Task: estimate the PBE0-D3(BJ) result for the gas-phase reaction Si(nPr)(OMe)3 → SiH(nPr)(OMe)2 + HCHO (remark: not checked against measurements).
Answer: reaction enthalpy at 298 K 210.1 kJ mol⁻¹ and entropy of reaction, ΔS_rxn (T = 298 K, P = 1 bar) 158 J/(mol K)

Task: estimate the PW6B95-D3(BJ)//ωB97X-D3(BJ) result for the bimolecular gas-phase exchange WCl6 + Si2H6 → WHCl5 + SiH3SiH2Cl (remark: not checked against measurements).
Answer: enthalpy of reaction at 298 K 1.8 kJ mol⁻¹

Q: What does r2SCAN+rVV10//PBE0-D3(BJ) give for the gas-phase reaction CHCCCH → CHCCC + H?
A: The reaction enthalpy at 298 K is 522.5 kJ mol⁻¹.

Task: estimate the ωB97M(2)//PBE0-D3(BJ) result for the gas-phase reaction SnMe3(NEtMe) → SnHMe3 + MeN=CHMe (remark: not checked against measurements).
Answer: reaction enthalpy at 298 K 73.6 kJ mol⁻¹

Task: estimate the r2SCAN-D4//PBE0-D3(BJ) result for the gas-phase reaction ZrCl3(NEt2) → ZrHCl3 + EtN=CHMe (remark: not checked against measurements).
Answer: reaction enthalpy at 298 K 219.8 kJ mol⁻¹

Q: What does PBE0-D3(BJ)//ωB97X-D3(BJ) give for the gas-phase addition MoO2Cl2 + Si2H6 → Mo(SiH3O)2Cl2 (remark: not checked against measurements)?
A: The enthalpy of reaction at 298 K is -156.3 kJ mol⁻¹.

Task: estimate the ωB97M-V//PBE0-D3(BJ) result for the gas-phase reaction SnH2 → Sn + H2 (remark: not checked against measurements; spin-orbit coupling is treated only roughly).
Answer: reaction enthalpy at 298 K 60.1 kJ mol⁻¹, Gibbs free energy of reaction at 298 K and 1 bar 39 kJ mol⁻¹, Gibbs free energy of reaction at 500 K and 1 bar 25 kJ mol⁻¹ and Gibbs free energy of reaction at 700 K and 1 bar 9 kJ mol⁻¹

Q: What does PBE0-D3(BJ)//ωB97X-D3(BJ) (ωB97X-V for some structures) give for the gas-phase reaction Ru(C2H5)Cp(CO)2 + Si(NH2)4 → Ru(NHSi(NH2)3)(C2H5)(CO)2 + CpH (second reactant: a molecular model of an amino group; surface modeled: silicon nitride) (remark: not checked against measurements; the new group bends back onto the metal, which a surface may not allow)?
A: The enthalpy of reaction at 298 K is 107.0 kJ mol⁻¹.

Q: What does ωB97M(2)//PBE0-D3(BJ) give for the gas-phase reaction Zr(CH3O)(MeCp)2(CH3) → Zr(CH3O)(MeCp)(CH3) + MeCp (remark: not checked against measurements)?
A: The reaction enthalpy at 298 K is 399.3 kJ mol⁻¹.

Task: estimate the ωB97M-V//ωB97X-D3(BJ) result for the O-transfer channel of the gas-phase RuO4 + CO reaction leading to RuO3 + CO2 (remark: this method missed its lab check on transition metals' reaction enthalpies).
Answer: enthalpy of reaction at 298 K -214.2 kJ mol⁻¹, reaction Gibbs energy ΔrG at 100 °C and 1 bar -220.0 kJ mol⁻¹, reaction Gibbs energy ΔrG at 200 °C and 1 bar -221.4 kJ mol⁻¹, reaction Gibbs energy ΔrG at 300 °C and 1 bar -222.6 kJ mol⁻¹ and reaction Gibbs energy ΔrG at 400 °C and 1 bar -223.8 kJ mol⁻¹

Task: estimate the PBE0-D3(BJ) result for the gas-phase reaction Mg(OtBu)2 + H2O → Mg(OH)(OtBu) + tBuOH (remark: not checked against measurements).
Answer: reaction enthalpy at 298 K 2.3 kJ mol⁻¹ and entropy of reaction, ΔS_rxn (T = 298 K, P = 1 bar) 31 J/(mol K)

Q: What does PW6B95-D3(BJ)//ωB97X-D3(BJ) give for the gas-phase reaction HfCp2Cl2 + Si(OH)(NH2)3 → Hf(OSi(NH2)3)CpCl2 + CpH (second reactant: a molecular model of a silanol on nitride; surface modeled: silicon nitride) (remark: not checked against measurements)?
A: The enthalpy of reaction at 298 K is -10.3 kJ mol⁻¹.

Q: What does PBE0-D3(BJ)//ωB97X-D3(BJ) give for the gas-phase oxidative addition of SiH2Cl2 to Ir(acac) to give Ir(SiH2Cl)(acac)Cl (acac: acetylacetonate) (remark: the same calculation in ωB97M-V missed its lab check on transition metals' reaction enthalpies)?
A: The enthalpy of reaction at 298 K is -249.6 kJ mol⁻¹.

Q: What does ωB97M(2)//PBE0-D3(BJ) give for the gas-phase reaction Cu(OEt) → CuH + MeCHO (remark: not checked against measurements)?
A: The reaction enthalpy at 298 K is 55.2 kJ mol⁻¹.

Q: What does RPBE//PBE0-D3(BJ) give for the gas-phase reaction Mo(PhMe)2 → Mo(cyclo[C(CH2)CHCHCHCHCH])(PhMe) + H (remark: not checked against measurements)?
A: The reaction enthalpy at 298 K is 327.5 kJ mol⁻¹.

Task: estimate the PBE0-D3(BJ) result for the gas-phase reaction Si(OiPr)4 + NH3 → Si(NH2)(OiPr)3 + iPrOH (remark: not checked against measurements).
Answer: reaction enthalpy at 298 K 52.0 kJ mol⁻¹ and entropy of reaction, ΔS_rxn (T = 298 K, P = 1 bar) 52 J/(mol K)

Task: estimate the ωB97M-V//PBE0-D3(BJ) result for the gas-phase reaction Ti(vinyl)4 → TiH(vinyl)3 + C2H2 (remark: not checked against measurements).
Answer: reaction enthalpy at 298 K 162.9 kJ mol⁻¹, Gibbs free energy of reaction at 298 K and 1 bar 136 kJ mol⁻¹, Gibbs free energy of reaction at 500 K and 1 bar 114 kJ mol⁻¹ and Gibbs free energy of reaction at 700 K and 1 bar 91 kJ mol⁻¹

Task: estimate the ωB97M(2)//PBE0-D3(BJ) result for the gas-phase reaction ZnH2 + H2O → ZnH(OH) + H2 (remark: not checked against measurements).
Answer: reaction enthalpy at 298 K -39.7 kJ mol⁻¹

Q: What does ωB97M-V//ωB97X-D3(BJ) give for the gas-phase ligand exchange HfF4 + SiH2Cl2 → HfHF3 + SiHCl2F (remark: not checked against measurements)?
A: The enthalpy of reaction at 298 K is 67.0 kJ mol⁻¹, the reaction Gibbs energy ΔrG at 100 °C and 1 bar is 61.3 kJ mol⁻¹, the reaction Gibbs energy ΔrG at 200 °C and 1 bar is 59.7 kJ mol⁻¹, the reaction Gibbs energy ΔrG at 300 °C and 1 bar is 58.1 kJ mol⁻¹ and the reaction Gibbs energy ΔrG at 400 °C and 1 bar is 56.5 kJ mol⁻¹.

Task: estimate the r2SCAN-D4//PBE0-D3(BJ) result for the gas-phase reaction VF4 + NH3 → VF3(NH2) + HF (remark: not checked against measurements).
Answer: reaction enthalpy at 298 K 49.2 kJ mol⁻¹

Task: estimate the r2SCAN-D4//ωB97X-D3(BJ) result for the formation of GeCl and HCl from GeCl2 and a free H atom via gas-phase abstraction.
Answer: enthalpy of reaction at 298 K -17.3 kJ mol⁻¹

Task: estimate the r2SCAN-D4//PBE0-D3(BJ) result for the gas-phase reaction Sb(OtBu)3 + NH3 → Sb(NH2)(OtBu)2 + tBuOH (remark: not checked against measurements).
Answer: reaction enthalpy at 298 K 37.6 kJ mol⁻¹

Task: estimate the PBE0-D3(BJ) result for the gas-phase reaction TaCl4(NEtMe) → TaCl4(NHMe) + C2H4 (remark: not checked against measurements).
Answer: reaction enthalpy at 298 K 98.5 kJ mol⁻¹ and entropy of reaction, ΔS_rxn (T = 298 K, P = 1 bar) 168 J/(mol K)

Q: What does r2SCAN-D4//ωB97X-D3(BJ) give for the gas-phase abstraction Ni(tmeda)Cl2 + H → Ni(CH3N(CH2)CH2CH2N(CH3)CH3)Cl2 + H2 (tmeda: tetramethylethylenediamine) (remark: the same calculation in ωB97M-V missed its lab check on transition metals' reaction enthalpies; spin-contaminated)?
A: The enthalpy of reaction at 298 K is -121.0 kJ mol⁻¹.